Computed values

With r2SCAN meta-GGA, we obtain for C$_3$Re$_2$Y$_2$ (C2/m) a spin polarization of the current (negative for minority spin) of 0.0 %, a min. plasma freq. over all directions of 2.51 eV, a largest principal value of the plasma frequency tensor of 4.04 eV, a resistivity × mean free path (ρλ) of 20.3 10⁻¹⁶ Ω m², a ρλ along the best axis of 15.6 10⁻¹⁶ Ω m² and a resistivity × electron MFP, worst axis of 32.8 10⁻¹⁶ Ω m². With an independent-particle absorption spectrum (PBE, shifted to HSE06's gap), we obtain for Cl$_3$IK$_2$ (R$\bar{3}$m) (gap: HSE06, wavelength: 589, thickness: 500) a calculated absorption onset relative to the band gap of 1.40 eV, a polarization anisotropy of the absorption onset of 0.06 eV, an absorption coefficient at 589 nm of 0.00 per μm, a photovoltaic efficiency limit for an absorber thickness of 500 nm of 0.2 % and an Abbe number of 20.3. With DFT (PBEsol), we obtain for LiGaS2 (I-42d) an enthalpy of formation of -1.04 eV/atom. Calculations on La$_2$LiMg$_3$ (P6$_3$/mmc) with linear response in PBEsol yield an electron-phonon coupling constant of 0.96. With time-dependent LDA, we obtain for beta-BiKS$_2$ a main EELS peak energy (TDDFT) of 16.1 eV. With DFT (PBEsol), we obtain for AgHg$_2$Sc (Fm$\bar{3}$m) an atomic volume of 19.2 A^3/atom. With r2SCAN meta-GGA, we obtain for Bi$_2$Ni$_2$Y (P$\bar{3}$m1) an atomic volume of 21.9 A^3/atom. Calculations on Na2SnO3 (C2/m) with r2SCAN, of the electrons alone, at long wavelengths yield a double refraction of 0.138 and an index of refraction of 1.792. Calculations on LiAuF6 (R-3) with r2SCAN meta-GGA yield a calculated bandgap energy of 2.64 eV. With HSE06 hybrid DFT, we obtain for Cs2ZrF6 (P-3m1) a calculated bandgap energy of 9.18 eV. With r2SCAN meta-GGA, we obtain for BH$_4$PaY$_2$ (R3m) a total magnetic moment per atom of 0.00 μ_B/atom. With r2SCAN+rVV10, we obtain for zinc-blende AlN a volumetric mass density of 3.27 g/cc, a decomposition energy (negative if stable) of 24 meV per atom and an E$_{coh}$ of 5.92 eV/atom. When AlN (2H, P63mc) is measured, the density is 3.26 g/cm³. When AlN (P63mc) is measured, the cohesive energy is 266 kcal/mol (atomization energy per formula unit).